DFT results

According to PET-MAD-S 1.6 (machine-learned potential), In₂AlN₂As (Imm2) has a Voigt–Reuss–Hill shear modulus of 45.49 GPa, an E_VRH of 119.8 GPa, a VRH Poisson's ratio of 0.317, a theoretical Vickers hardness (Hv, empirical model) of 6.869 GPa, an isotropic aggregate VP of 5.428 km/s and a shear sound speed (polycrystalline) of 2.809 km/s. According to DFT (PBE), In5GaP2Sb4 (Cm) (+2% biaxial strain in the (001) plane) has a computed band gap Eg of 0.00 eV. At the DFT (PBEsol) level, ordered Ba₀.₅Sr₀.₅HfO₃ (P4/mmm) (uniaxial strain ∥ [110]: -1.2%) shows a mean transverse strain ε_trans of 0.235 %. Measurements on unstrained AuTeI (P21/c) find an optical gap of 0.9 eV (approximate value, spectral reflectance). At the PBE0@PBE level, AuTeI (P2₁/c) (+3% equibiaxial strain in (010), other strain components zero) shows a computed smallest direct gap of 2.084 eV. According to r2SCAN meta-GGA, HfZrO4 (Pc) (-0.5% biaxial strain in the (010) plane) has a lowest zone-center optical phonon frequency (negative if imaginary) of 119.5 cm⁻¹, a mean clamped-ion dielectric constant of 4.710 and a mean long-wavelength refractive index of 2.170. At the r²SCANh level, Li₂VO₃ (Cc) (alternating spin-up and spin-down (100) planes) shows a magnetization M of 0.00 μB/atom. According to DFT (PBE), a sheet of HfVS4 (-0.8% uniaxial strain in its plane, at right angles to a shortest lattice vector) has a vacuum work function of 5.90 eV. According to DFT (PBEsol), ordered Ge₀.₅Si₀.₅O₂ (Pc) (uniaxial strain ∥ [010]: +1.5%) has a mh* (harmonic average over directions) of 2.606 m0, a total energy per atom referenced to zero strain of 0.358 meV atom⁻¹ and a uniaxial stress (tension positive) of 0.606 GPa.